DFT results

| compound | symmetry | system | method | median velocity of phonons carrying heat along the worst-conducting direction [km/s] | median phonon lifetime (heat-carrying modes, minimum-κ direction) [ps] |
|---|---|---|---|---|---|
| orthorhombic LaGaOS2 | Pca2_1 | for T = 600 K | r²SCAN | 1.8 | 22 |